BaMn2Sn2 [I4/mmm], neutral Sn-on-Mn antisite, 25-atom cell by DFT-LDA => mean density of states in a window of roughly ±0.4 eV centred on EF 0.696 states/eV per atom, spin polarisation near the Fermi level -3.23 %, net spin magnetization integrated over the cell 4.262 Bohr magnetons, largest local magnetic moment (spin contribution) 3.320 Bohr magnetons
ScMoO2 [R-3m], (10-10) surface, 3.5 Å film by DFT (PBEsol) => work function φ 3.9 eV